Computed values

DFT-r2SCAN gives O interstitial near the o-Hf0.5Zr0.5O2(100)/a-SiO2 interface (1.6 Å into the orthorhombic Hf0.5Zr0.5O2 from interface 2, bonded to 2 Hf + 1 O + 1 Zr at charge +2, bonded to 1 Hf + 2 Zr at charge -2, Fermi level at the VBM of orthorhombic Hf0.5Zr0.5O2, against O2 molecules) (remark: one site in one model; its depth differs with its charge; not checked against measurements) a formation energy, charge state +2 of 0.68 eV.

DFT-HSE06 predicts that Cl on O's site in amorphous In-Ga-Zn oxide (In:Ga:Zn = 5:1:3) (at an O site originally bonded to Zn at 1.99 Å, In at 2.05 Å, In at 2.09 Å, Fermi level at the conduction band minimum, against ½Cl2 and ½O2) (remark: a learned potential made the glass; not checked against measurements; one site in one model; includes a lasting rearrangement of the glass) has a formation energy of the defect in the +1 charge state of 0.67 eV.